Calculated properties

freestanding (101)-oriented tetragonal HfO2 (P42/nmc) thin film with a thickness of 6 cation layers, indexed on a 3.6 × 3.6 × 5.2 Å cell, bare, doped with 1 Ce for Hf per 45 Å² cell, dopants in the second cation layer
functional: one-shot HSE06 on r2SCAN+rVV10 orbitals and geometries
remark: the same calculation in r2SCAN+rVV10 missed its lab check; the doped film is only metastable
segregation energy from the film's middle (negative if favorable): -0.047 eV per Ce